DFT results

Calculations on orthorhombic InGaAlAs₃(0 1 0) (space group Imm2, orthorhombic) (4.2 Å film) with PBE yield an ionisation energy of 5.2 eV.
Calculations on rhombohedral In₂S₃ (indium sulfide) (space group R3̄c, rhombohedral) with HSE06@PBE yield a calculated electronic band gap of 1.1 eV. As measured, In2S3 (I41/amd) has a band gap of 2.1 eV.
With MACE-MPA-0 (machine-learned potential), we obtain for a neutral N-on-C antisite in Na5C3N6 (space group Im-3m) (28-atom cell, from the pure elements) a formation energy of -0.3 eV.
Calculations on rhombohedral LiBiO₃ (lithium bismuthate) (space group R3̄c, rhombohedral) with PBEsol yield a length of lattice vector a of 5.406 Å, a unit cell dimension c of 14.25 Å, a density ρ of 7.289 g/cm³, an average nearest-neighbor distance ⟨dNN⟩ of 1.947 Å and a minimum interatomic distance of 1.904 Å.
Calculations on HfZrSe4 (space group C2/m) with PBE+D3(BJ) (remark: doubtful: the gap is so narrow that the bands may be crossed or inverted) yield a calculated Eg (direct) of 0.124 eV.
Calculations on a V_W⁰ center (next to 3 Ge and 7 Si) in orthorhombic W₄GeSi₇ (space group Amm2, orthorhombic) (36-atom cell, from the pure elements) with r2SCAN yield a formation energy of 2.7 eV.
Calculations on delta-H₄NBr(1 1 0) (11.2 Å film) with PBE0@PBE yield a calculated electronic band gap of 5.7 eV.
Calculations on a P_S center in a sheet of TaS₂ (tantalum disulfide) (1 in 24) with PBEsol yield a WF of 6.1 eV.
Calculations on hexagonal TiP (titanium phosphide) (space group P6₃/mmc, hexagonal) with LDA (remark: doubtful: it includes the strain energy of another functional's geometry) yield a formation enthalpy of -1.3 eV per atom. Measurements on TiP (P63/mmc) find a formation enthalpy of -283 kJ/mol (hexagonal, 298 K).
Calculations on orthorhombic Pt₂AgCu₃(0 1 0) (space group Amm2, orthorhombic) (7.4 Å film) with rev-vdW-DF2 yield a WF of 5.1 eV.
With MACE-MPA-0+D3(BJ) (machine-learned potential), we obtain for a V_Ti⁰ center (site 2 of 2) in rhombohedral MgCdTi₂O₆ (space group R3, rhombohedral) (40-atom cell, from the pure elements) a formation energy of 14.6 eV.
Calculations on a (0 0 1) slab of tetragonal LiGaO₂ (lithium gallate) (space group I4₁/amd, tetragonal) (6.4 Å film) with LDA yield an ionisation energy of 6.0 eV.
With PBEsol, we obtain for rhombohedral TiAlO₃(112̄0) (space group R3c, rhombohedral) (9.9 Å film) an average nearest-neighbor distance ⟨dNN⟩ of 1.868 Å, a geometric slab thickness excluding atomic radii of 9.190 Å and a minimum interatomic distance of 1.789 Å.
With PBEsol, we obtain for delta-WN (space group P-6m2) (under +0.8% of biaxial strain in the (0001) plane) an average DOS within approximately ±0.4 eV of the Fermi level of 0.511 states/eV per atom.
Calculations on a (0001) slab of Ru (ruthenium) (4.2 Å film) with r2SCAN yield a WF of 5.0 eV. In the lab, it shows a work function of 5.4 eV (hcp, single crystal, (0001) face).
Calculations on the (100) surface of YNbO4 (space group P21) (10.4 Å film) with PBE yield an electron affinity of 3.8 eV.
Calculations on an As_S center in B3 calcium sulfide (1 in 16) with PBE yield a calculated widest DOS gap near the Fermi level EF of 2.383 eV and a calculated gap between the highest occupied and lowest unoccupied levels of 0.000 eV. As measured, undoped CaS (Fm-3m) has a band gap of 4.4 eV (indirect).
With LDA, we obtain for a Mn_Cd center in hexagonal cadmium sulfide (5.56% Mn) a calculated widest DOS gap near the Fermi level EF of 0.640 eV and a calculated gap between the highest occupied and lowest unoccupied levels of 0.640 eV. Measurements on undoped CdS (hexagonal, P63mc) find a band gap of 2.42 eV.
Calculations on tetragonal CaMnSi(1 0 0) (space group P4/nmm, tetragonal) (3.9 Å film) with PBE yield an average nearest-neighbor distance ⟨dNN⟩ of 2.556 Å, a geometric slab thickness excluding atomic radii of 2.361 Å and a minimum interatomic distance of 2.387 Å.
With PBE, we obtain for a nanosheet of SnO (tin monoxide) an electron affinity of 2.3 eV.
With PBEsol, we obtain for monoclinic GeSnO₄ (space group P2₁/c, monoclinic) (remark: doubtful: it includes the strain energy of another functional's geometry) a formation enthalpy of -1.8 eV per atom.
Calculations on a Nᵢ⁰ center in tetragonal Na₅NiSO₂ (space group P4/mmm, tetragonal) (36-atom cell, from the pure elements) with r²SCAN+rVV10 (remark: doubtful: it includes the strain energy of another functional's geometry) yield a formation energy of 1.2 eV.
With r2SCAN, we obtain for a neutral Ta-on-Nb antisite in Y2TaNbO8 (space group C2) (48-atom cell, from the pure elements) a formation energy of -0.6 eV.
With PBEsol, we obtain for a neutral O vacancy in WO3 (space group Pm-3m) (32-atom cell) a mean outward relaxation of the nearest neighbours around the defect of 0.104 Å and a greatest distance moved by any host atom of 0.104 Å.